First-principles data

PBE+D3(BJ) gives ZrSn4S10 (P-3m1, No. 164) a hole mass (harmonic mean over directions) of 1.017 m_e.

r2SCAN+rVV10 predicts that CdSb4Te7 (P-3m1) (remark: doubtful: the gap is so narrow that the bands may be inverted) has a hole mass (harmonic mean over directions) of 0.149 m_e.

r2SCAN+D3(BJ) gives Sb4SeTe5 (P1, No. 1) (remark: doubtful: the gap is so narrow that the bands may be inverted) a hole mass (harmonic mean over directions) of 0.106 m_e.

r2SCAN gives YSc2InN4 (I4/mmm, No. 139) (remark: doubtful: two programs disagree under PBEsol) a hole mass (harmonic mean over directions) of 0.536 m_e.

PBEsol predicts that α-lithium nitride ((0001) biaxial strain, ε = -0.5%) has a hole mass (harmonic mean over directions) of 1.348 m_e, an energy relative to the unstrained cell of 0.458 meV/atom and a mean in-plane stress, positive in tension of -0.824 GPa.

PBE+D3(BJ) predicts that WMoSe3Te (P3m1) (-2.4% uniaxial strain along [0001]) has a hole mass (harmonic mean over directions) of 0.886 m_e, an energy relative to the unstrained cell of 3.043 meV/atom and a uniaxial stress, positive in tension of -1.966 GPa.

PBEsol gives ScYTa2O8 (C2, No. 5) a hole mass (harmonic mean over directions) of 1.984 m_e.

PBEsol predicts that Zn2SSe (P-4m2, No. 115) ((001) biaxial strain, ε = +0.5%) has a hole mass (harmonic mean over directions) of 0.267 m_e.